formula & space group & system & functional & remark & specific surface energy [J/m^2] \\
\hline
(11$\bar{2}$0)-oriented HgInPSe surface & R3m, no. 160 & 10.5-Å-thick slab & r²SCAN+SOC & doubtful: it includes the strain energy of another functional's geometry & 0.44 \\
(11$\bar{2}$0)-oriented YInSn surface & P3m1, no. 156 & 11.4-Å-thick slab & r2SCAN meta-GGA & - & 0.60 \\